O5Pd2Y2 (space group P42/m) | r2SCAN+D3(BJ)-ATM | formation energy -2.4 eV/atom
CdNaP (space group F-43m) | HSE06 | formation energy -0.3 eV/atom
AlGaIn2Te4 (space group P1) | PBEsol | formation energy -0.3 eV/atom
Ba2Sb2O7 (space group Imma) | TM (remark: doubtful: it includes the strain energy of another functional's geometry) | formation energy -2.2 eV/atom
Pb2S3Se3Ti (space group P3m1) | SCAN (remark: doubtful: it includes the strain energy of another functional's geometry) | formation energy -0.4 eV/atom
Ge2S3SbScSe2 (space group Cm) | PET-OMat-S (machine-learned potential) | formation energy -0.6 eV/atom
LaNRhSi (space group P4/nmm) | PET-OMat-S (machine-learned potential) | formation energy -1.3 eV/atom
Th3Se3H3IBr2 (space group Cm) | r2SCAN+rVV10 | formation energy -1.7 eV/atom
Ba3Bi2In2S10Sr (space group Cm) | r²SCAN | formation energy -1.5 eV/atom
Co2Sn2Sr (space group I4/mmm) | BEEF-vdW | formation energy -0.1 eV/atom
Ga3Ir4Si (space group P4/mmm) | r²SCAN | formation energy -0.4 eV/atom
AlNZr6 (space group R-3) | LDA | formation energy -0.6 eV/atom